DFT results

Compound; Space group; System; Method; Remark; Result
Nb3S4; P-3m1; zirconium-for-niobium substitution (Zr(Nb)) (site 1 of 2), 1 in every 12 substituted; rVV10; -; DOS near EF (about ±0.4 eV) 0.323 states/eV per atom
Ag7In3; C2/m; -; WC; doubtful: it includes the strain energy of another functional's geometry; E_form -0.04 eV per atom
LiHAlPO5; P-1; Si substituting for Al (site 1 of 2), 1 in 4; DFT (r2SCAN); -; substitutional energy 6.15 eV
Mg3Ag2Ga4Al2; P-3m1; (0001) surface, 12.2 Å film; MACE-MPA-0 (machine-learned potential); -; surface energy σ 0.50 J/m^2
Co2Ir3Al5; C2/m; -; MACE-MPA-0 (machine-learned potential); -; "shear modulus (VRH average) 106.2 GPa; Hill-averaged Young's modulus 275.0 GPa; maximum zone-centre phonon frequency ω_max of the modelled cell 344.8 cm-1; ν_VRH 0.295; longitudinal sound velocity vl (polycrystalline) 5.872 km s⁻¹; transverse acoustic velocity vT in polycrystalline form 3.168 km s⁻¹"
Mg2Zn3Al2; -; (010) thin film, film thickness ~10 Å, plane indexed on the ordered lattice, Ag replacing the outermost Mg atoms; DFT (r2SCAN); doubtful; work function Φ 4.43 eV
CaIrGa4; Pmma; -; PET-MAD-S 1.6 (machine-learned potential); without LO-TO splitting; maximum zone-center phonon frequency (no LO-TO splitting) 324 cm-1
La4GeSb; P21/m; (001)-oriented surface, film thickness 8.6 Å; DFT (r2SCAN); -; surface energy σ 0.90 J/m^2